First-principles data

Calculations on ScNiC2 (space group P4/nmm) (r2SCAN structure) with r²SCAN + Boltzmann transport with a constant relaxation time (remark: this method missed its lab check on Hall coefficients for a constant mean free path; the mean Hall coefficient's sign depends on the scattering that is assumed) yield an ordinary weak-field Hall coefficient at 295 K (negative if electron-like) (field along a) of 0.784 ×10⁻¹⁰ m³/C, an ordinary weak-field Hall coefficient at 295 K (negative if electron-like) (field along c) of 1.33 ×10⁻¹⁰ m³/C and an ordinary weak-field Hall coefficient at 295 K (negative if electron-like) (averaged over directions) of 0.966 ×10⁻¹⁰ m³/C. With HSE06 + Boltzmann transport with a constant relaxation time, we obtain for Ni2LiSi (space group Fm-3m) (crystal structure from r2SCAN) (remark: the same calculation in r2SCAN missed its lab check on Hall coefficients for a constant mean free path) an ordinary weak-field Hall coefficient at 295 K (negative if electron-like) of 0.395 ×10⁻¹⁰ m³/C. With r²SCAN + Boltzmann transport with a constant mean free path, we obtain for V3S (space group I-42m) (r2SCAN structure) (remark: this method missed its lab check; the bands' parts of the mean Hall coefficient nearly cancel, so unequal scattering could change even its sign) an ordinary weak-field Hall coefficient at 295 K (negative if electron-like) (field along a) of -1.05 ×10⁻¹⁰ m³/C, an ordinary weak-field Hall coefficient at 295 K (negative if electron-like) (field along c) of -2.31 ×10⁻¹⁰ m³/C and an ordinary weak-field Hall coefficient at 295 K (negative if electron-like) (averaged over directions) of -1.47 ×10⁻¹⁰ m³/C. With LAK + Boltzmann transport with a constant mean free path, we obtain for CuTlSe2 (space group I-42d) (crystal structure from r2SCAN) (remark: the same calculation in r2SCAN missed its lab check; its Fermi surface is small, so slight doping could change this greatly; it has a gap, or nearly one, in some functional, so may be no metal) an ordinary weak-field Hall coefficient at 295 K (negative if electron-like) (field along a) of -551 ×10⁻¹⁰ m³/C, an ordinary weak-field Hall coefficient at 295 K (negative if electron-like) (field along c) of -3810 ×10⁻¹⁰ m³/C and an ordinary weak-field Hall coefficient at 295 K (negative if electron-like) (averaged over directions) of -1640 ×10⁻¹⁰ m³/C. With r²SCAN + Boltzmann transport with a constant relaxation time, we obtain for In2RuLi (space group Fm-3m) (crystal structure from r2SCAN) (remark: this method missed its lab check on Hall coefficients for a constant mean free path; the mean Hall coefficient's sign depends on the scattering that is assumed) an ordinary weak-field Hall coefficient at 295 K (negative if electron-like) of 0.714 ×10⁻¹⁰ m³/C. Calculations on CdHf (space group P4/nmm) (crystal structure from r2SCAN) with r²SCAN + spin-orbit coupling + Boltzmann transport with a constant relaxation time (remark: the same calculation in r2SCAN missed its lab check on Hall coefficients for a constant mean free path; a component's sign depends on the scattering that is assumed) yield an ordinary weak-field Hall coefficient at 295 K (negative if electron-like) (field along a) of 5.23 ×10⁻¹⁰ m³/C, an ordinary weak-field Hall coefficient at 295 K (negative if electron-like) (field along c) of 0.199 ×10⁻¹⁰ m³/C and an ordinary weak-field Hall coefficient at 295 K (negative if electron-like) (averaged over directions) of 3.56 ×10⁻¹⁰ m³/C. Calculations on C14 MoBe2 (space group P63/mmc) (r2SCAN structure) with r²SCAN + spin-orbit coupling + Boltzmann transport with a constant mean free path (remark: the same calculation in r2SCAN missed its lab check; the mean Hall coefficient's sign depends on the scattering that is assumed) yield an ordinary weak-field Hall coefficient at 295 K (negative if electron-like) (field along a) of 0.919 ×10⁻¹⁰ m³/C, an ordinary weak-field Hall coefficient at 295 K (negative if electron-like) (field along c) of 5.43 ×10⁻¹⁰ m³/C and an ordinary weak-field Hall coefficient at 295 K (negative if electron-like) (averaged over directions) of 2.42 ×10⁻¹⁰ m³/C. Calculations on Ni2LaSi2 (space group I4/mmm) (crystal structure from r2SCAN) with HSE06 + Boltzmann transport with a constant relaxation time (remark: the same calculation in r2SCAN missed its lab check on Hall coefficients for a constant mean free path) yield an ordinary weak-field Hall coefficient at 295 K (negative if electron-like) (field along a) of 1.86 ×10⁻¹⁰ m³/C, an ordinary weak-field Hall coefficient at 295 K (negative if electron-like) (field along c) of -1.75 ×10⁻¹⁰ m³/C and an ordinary weak-field Hall coefficient at 295 K (negative if electron-like) (averaged over directions) of 0.658 ×10⁻¹⁰ m³/C. Calculations on Y2Al3Si2 (space group C2/m) (r2SCAN structure, axes b < c < a) with r²SCAN + Boltzmann transport with a constant mean free path (remark: this method missed its lab check) yield an ordinary weak-field Hall coefficient at 295 K (negative if electron-like) (averaged over directions) of 4.88 ×10⁻¹⁰ m³/C. Calculations on Pt2Te3 (space group R-3m) (r2SCAN structure) with r²SCAN + spin-orbit coupling + Boltzmann transport with a constant relaxation time (remark: the same calculation in r2SCAN missed its lab check on Hall coefficients for a constant mean free path; without dispersion, so weakly bound layers or chains may lie too far apart; so anisotropic that a polycrystal's value can lie far from the mean) yield an ordinary weak-field Hall coefficient at 295 K (negative if electron-like) (field along a) of 8.65 ×10⁻¹⁰ m³/C, an ordinary weak-field Hall coefficient at 295 K (negative if electron-like) (field along c) of 9.26 ×10⁻¹⁰ m³/C and an ordinary weak-field Hall coefficient at 295 K (negative if electron-like) (averaged over directions) of 8.85 ×10⁻¹⁰ m³/C. With PBEsol + Boltzmann transport with a constant relaxation time, we obtain for Sn2ZnY (space group P4/nmm) (crystal structure from r2SCAN) (remark: the same calculation in r2SCAN missed its lab check on Hall coefficients for a constant mean free path) an ordinary weak-field Hall coefficient at 295 K (negative if electron-like) (field along a) of 0.613 ×10⁻¹⁰ m³/C, an ordinary weak-field Hall coefficient at 295 K (negative if electron-like) (field along c) of 0.840 ×10⁻¹⁰ m³/C and an ordinary weak-field Hall coefficient at 295 K (negative if electron-like) (averaged over directions) of 0.689 ×10⁻¹⁰ m³/C. Calculations on CuZr2 (space group C2/m) (r²SCAN geometry, b < c < a setting) with HSE06 + Boltzmann transport with a constant mean free path (remark: the same calculation in r2SCAN missed its lab check; the mean Hall coefficient's sign depends on the scattering that is assumed) yield an ordinary weak-field Hall coefficient at 295 K (negative if electron-like) (averaged over directions) of 0.079 ×10⁻¹⁰ m³/C.